Computed values

Crystal; Symmetry; System; Functional; Theoretical band gap [eV]
ordered ZrSiSe0.75S0.25; I4mm, #107; -; LDA; 0.00
ordered Cd0.5Hg0.5O; P63/mmc, #194; -; DD-RSH-CAM+SOC; 2.92
AlB7N8; P3m1; -0.5% biaxial strain in the (0001) plane; r²SCAN; 3.64
TiTaGaC; P-3m1, #164; biaxial ε_∥ = +1.5%, (0001) plane; LDA; 0.00
V2CrFe; Fm-3m, #225; -; v2-sregTM; 0.00
MoPtAl2; P4/mmm; -1% biaxial strain in the (001) plane; HSEsol+SOC; 0.00
Cs2KCuF6 double perovskite; -; biaxial ε_∥ = -0.8%, (111) plane; HSE12; 5.09
FeBr4; Cmmm, #65; -; HSE06; 0.00
SiTe2; Ibam, #72; -; r2SCANh; 0.92
Rb2TlGaSe6; Cm, #8; cell parameters taken from K2TlGaSe6; HISS; 0.95
Ga3YN4; R3m; -; HSE06; 2.49
Zn3Ga2Se6; R3; -; r²SCAN; 1.72
ScTa5; P-62m, #189; -; OFR2; 0.00
InTiGa2; P4/mmm; -; PBEsol+DMFT; 0.00
AuHSe; Aem2, #39; -; GW (G₀W₀@PBEsol); 1.64
Ca3Ga2As4; C2/c, #15; -; MN12-SX; 1.40
Au2WS4; I-42m, #121; -; HSE06; 1.28
Zn6Te5O; P31m; -; HSE06; 0.90
γ''-NbNi3; -; +2% axial strain in the [001] direction; r2SCAN+rVV10; 0.00
Zr2N; I41/amd, #141; biaxial ε_∥ = +4.5%, (001) plane; rev-vdW-DF2; 0.00
Li2AcAlTe3S; Cm, #8; -; HSE06; 2.23
BaSrAgZn; R3m, #160; -; HSE12+SOC; 0.00
TiPtCu; P4/nmm, #129; -; HISS; 0.00
MoF2Cl2; P2/c; at 4.5 GPa; HSE06; 1.60